DFT results

compound  case  method  remark  result
Sn-doped CaTiO₃ perovskite (3 Sn replacing Ti per 8 f.u.)  single quasirandom supercell with P1 symmetry at zero stress  r²SCAN+rVV10  not checked against measurements  average length of the bonds to calcium 2.449 Å; shortest Ca–ligand distance 2.300 Å; effective coordination number of Ca 7.2; largest deviation of Ca from its ideal lattice site 0.34 Å; average length of the bonds to tin 2.044 Å; shortest Sn–ligand distance 2.028 Å
perovskite compound CaHfO₃  P21/c film in (111) orientation, strained 0% along both in-plane directions  r²SCAN+rVV10  not checked against measurements  average length of the bonds to calcium 2.453 Å; shortest Ca–ligand distance 2.335 Å; effective coordination number of Ca 6.4; largest deviation of Ca from its ideal lattice site 0.28 Å; average length of the bonds to hafnium 2.081 Å; shortest Hf–ligand distance 2.076 Å